DFT results

compound; case; method; remark; all-site mean magnitude of C_Q (eQV_zz/h) for ⁶⁷Zn [MHz]; mean absolute ⁶⁷Zn quadrupolar coupling constant C_Q over the 18 sites coordinated by 4 O atoms [MHz]; mean absolute ⁶⁷Zn quadrupolar coupling constant C_Q over the 5 sites coordinated by 5 O atoms [MHz]
amorphous InGaZnO₄ generated with a cooling rate of 270 K/ps; 24 Zn atoms, pristine structure from quench run 3; r2SCAN with semicore states; "such values missed their lab check; a learned potential made the glass"; 23.6; 22.1; 23.7